r2SCAN+D3 gives BiTaO4 (bismuth tantalate) (Cmc21) a net moment of 0.0 μB per atom.

the learned potential PET-MAD, at its own relaxed structure and not DFT's gives Zr3CdN (Pm-3m) a volume in a learned potential, at its own relaxed structure of 18.18 Å³ per atom, a formation energy in a learned potential, at its own relaxed structures of -0.942 eV per atom and an energy above rivals in a learned potential, at its own relaxed structures of -29 meV per atom.

PBEsol predicts that Sr6GaGe (P-6) has a logarithmic mean energy of the phonons that couple of 8.4 meV and a product of λ and the phonons' mean square energy of 19 meV².

r²SCAN gives HgSe4Sn4 (I-42m) an energy of formation of -0.3 eV per atom.

r2SCAN+rVV10 predicts that S8Ti2W (Pm) (temperature: 300) has a lattice thermal conductivity in r2SCAN with dispersion forces at 300 K in the best direction of 19.6 W/(m K), a mean lattice thermal conductivity with one isotope of each element at 300 K by the Boltzmann equation in r2SCAN of 12.37 W/(m K), a share of the heat-carrying phonons' scattering that is by four-phonon collisions at 300 K by the Boltzmann equation in r2SCAN of 12 % and a free path beyond which half of the heat is carried at 300 K by the Boltzmann equation in r2SCAN of 76.2 nm.

r2SCAN+rVV10 gives Tb5O4I3Cl4 (P3) a volume of 26 Å³ per atom.

r²SCAN predicts that ISiY2 (P63/mmc) has a volume of 28 Å³ per atom.

HSE06 predicts that Ca2P2Zn (Pmmn) has a calculated least direct gap of 1.18 eV.

r2SCAN, for the best-conducting or the mean polarisation gives AlCa2Pt2 (C2/c) an energy of the lowest plasmon for the best-conducting or the mean polarisation of 9.44 eV.

r2SCAN+rVV10 with independent particles and HSE06's gap, at long wavelengths gives RbGeI3 (rubidium germanium iodide) (R3c) a long-wave birefringence by independent particles of 0.045 and a long-wave refractive index by independent particles of 2.58.

HSE06+D3 gives LuCl3 (lutetium chloride) (P63/mmc) a calculated least direct gap of 4.71 eV, a density of 3.87 g/cm³ and an energy above competing phases of 108 meV/atom. In the lab, LuCl3 (monoclinic, C2/m) shows a density of 3.98 g/cm³ (298 K, X-ray density).

r²SCAN predicts that Ge3LuO9Rb3 (P1) has a calculated band gap of 4.0 eV.

r²SCAN predicts that ScGaAl3 (Cmmm) has a phonon-limited resistivity at 300 K along the best direction in r2SCAN of 9.25 μΩ cm, a ratio of the highest to the lowest resistivity by direction in r2SCAN of 1.96, a phonon-limited resistivity at 77 K by Ziman's formula in r2SCAN of 1.39 μΩ cm, a rise of the phonon-limited resistivity with temperature at 300 K in r2SCAN of 0.39 % per K, a Drude lifetime of the electrons at 300 K in r2SCAN of 15.3 fs and a plasma energy in r2SCAN of 5.00 eV.

r2SCAN+rVV10 predicts that Br5LiPb2 (C2/c) has an energy of formation of -1.2 eV per atom.

HSE06 with spin-orbit coupling predicts that BiF3 (bismuth trifluoride) (P63cm) has an excess of the least direct gap over the band gap with spin-orbit coupling in HSE06 of 0.06 eV and a valley splitting of the valence edge in HSE06 of 0.000 meV.

r2SCAN+rVV10 predicts that AlNaO4Si (P1) has a density of 2.51 g/cm³, an energy above competing phases of 10 meV/atom and a cohesive energy of 6.00 eV/atom. Experimentally, AlNaO4Si (nepheline, hexagonal, P63) has a density of 2.619 g/cm³.

r²SCAN predicts that AlOsW (P4/nmm) has a density of 15.16 g/cm³, an energy above competing phases of 173 meV/atom, a cohesive energy of 6.73 eV/atom and a states at Fermi level of 0.39 per eV per atom.

DD-RSH-CAM with spin-orbit coupling gives GeNa2S4Zn (Pc) a calculated excess of the least direct gap over the band gap by DD-RSH-CAM of 0.00 eV.

r²SCAN predicts that B4HfTi2Zn (Pmmm) has a net moment of 0.0 μB per atom.

HSE06 predicts that CoAl3O6 (R3) has a calculated least direct gap of 4.82 eV.

r2SCAN+rVV10 gives Na3Sb2Sn (Cmmm) a width of the clear window above the lowest plasmon of 0.00 eV, a width of the hyperbolic range of photon energy of 1.82 eV, a chroma C* of 1, a lightness L* of 85, a redness a* of -1 and a yellowness b* of -1.

time-dependent LDA gives B4Os4Rh3 (Fmmm) a main peak of electron energy loss by TDDFT of 29.6 eV.

r²SCAN predicts that Pt3Al5Si (P3m1) has a volume of 17 Å³ per atom.

r2SCAN+rVV10, for the best-conducting or the mean polarisation gives B2CY (P42/mbc) (remark: above a zero of ε1 at 2.24 eV that is too damped to count) an energy of the lowest plasmon for the best-conducting or the mean polarisation of 17.46 eV.